Calculated properties

Task: estimate the result of a mean-field microkinetic model on rev-vdW-DF2 (worse than guessing on published processes) for thermal ALD of HfSi on Si-terminated HfSi(210) (axes b < c < a) from Hf(CH3O)(MeCp)2(CH3), then Si3H8 (doses: 10 Pa for 2 s then 100 Pa for 10 s, with 5 s purges) (remark: this model missed its lab check; the model has no sink for the precursor's carbon, so any that stays limits growth; no growth of HfSi, with solid SiC favoured; that may be false, as this functional puts deposition too far uphill).
Answer: net growth per cycle of hafnium at a deposition temperature of 200 °C 0.00 atoms/nm², net growth per cycle of silicon at a deposition temperature of 200 °C 0.00 atoms/nm², net growth per cycle of hafnium at a deposition temperature of 300 °C 0.00 atoms/nm², net growth per cycle of silicon at a deposition temperature of 300 °C 0.00 atoms/nm², net growth per cycle of hafnium at a deposition temperature of 400 °C 0.00 atoms/nm² and net growth per cycle of silicon at a deposition temperature of 400 °C 0.00 atoms/nm²